1. bare Cu(111), reaction Ru(dmpd)2 → Ru(dmpd)* + dmpd* (Ru(dmpd)2 = bis(2,4-dimethylpentadienyl)ruthenium), 1.48 nm² cell: r²SCAN+rVV10 (remark: this method missed its lab check on barriers; from a constrained structure, not a true saddle) E_a from the adsorbed state 1.46 eV, transition-state energy relative to the separated reactants 0.29 eV
2. (111)-oriented TiN terminated by a full monolayer of fluorine instead of the next plane of nitrogen, reaction F* + Hf(NEtMe)4 → NEtMe* + HfF(NEtMe)3 (Hf(NEtMe)4 = tetrakis(ethylmethylamido)hafnium), 0.93 nm² slab cell, gas phase at 10 Pa: transition-state theory on r²SCAN+rVV10 (remark: this method missed its lab check on sticking probabilities; a higher saddle may lie on the way; a structure isn't fully relaxed; crowded by its periodic images) Arrhenius parameter E_a for the rate constant from the adsorbed state at 250 °C 1.90 eV, base-10 logarithm of the Arrhenius A factor for reaction from the adsorbed precursor state in s⁻¹ at 250 °C 9.9, log10(k/s⁻¹) from the adsorbed state at 250 °C -8.5, base-10 logarithm of the reverse rate coefficient in s⁻¹ at 250 °C -1.3, decadic logarithm of the reaction probability per incident molecule at 250 °C -19.4
3. amorphous SiO2 surface with an OH density of 4.1 nm⁻², reaction O-H* + AlH3(NMe3) → O-AlH2(NMe3)* + H2 (AlH3(NMe3) = trihydrido(trimethylamine)aluminium), 1.45 nm² slab cell, gas phase at 10 Pa: transition-state theory on ωB97M-V//r²SCAN+rVV10 (remark: r2SCAN+rVV10 missed its lab check on sticking probabilities; one patch of a glass that a learned potential made; the slab has a lower form) common logarithm of the net per-site reaction rate in s⁻¹ at 150 °C, competition from other reactions ignored 4.4, common logarithm of the net per-site reaction rate in s⁻¹ at 250 °C, competition from other reactions ignored 4.2, common logarithm of the net per-site reaction rate in s⁻¹ at 350 °C, competition from other reactions ignored 3.6, common logarithm of the net per-site reaction rate in s⁻¹ at 450 °C, competition from other reactions ignored 3.1
4. amorphous HfO2 surface with an OH density of 6.7 nm⁻², reaction HfCl4 → HfCl3* + Cl* at a full inhibitor layer of 1,2-ethanedithiol (bound by ethanedithiol + OH* → C2H5S2* + H2O; 3.3 per nm²), 1.19 nm² slab cell, gas phase at 10 Pa: transition-state theory on r²SCAN+rVV10 (remark: not checked against measurements; one patch of a glass that a learned potential made; the product can fall back, so it assumes a further step that takes 1 s; with estimated vibrations) common logarithm of the net per-site reaction rate in s⁻¹ at 150 °C, competition from other reactions ignored -7.9, common logarithm of the net per-site reaction rate in s⁻¹ at 250 °C, competition from other reactions ignored -8.9, common logarithm of the net per-site reaction rate in s⁻¹ at 350 °C, competition from other reactions ignored -9.6
5. clean W(110) surface, inhibitor layer of butanethiol (bound by BuSH → C4H9S* + ½ H2), A = 1.48 nm² per cell: r²SCAN+rVV10 (remark: this method missed its lab check on layers' densities and losses) coverage at saturation, defined by site exhaustion or by further molecules gaining over 2.0 eV less than the first 6.1 molecules per nm²
6. bare Ru(10-10), full inhibitor layer of butanethiol (bound by BuSH → C4H9S* + ½ H2), 0.92 nm² cell, 6.5 molecules per nm²: r²SCAN+rVV10 (remark: its electronic state is in doubt) surface work function 2.73 eV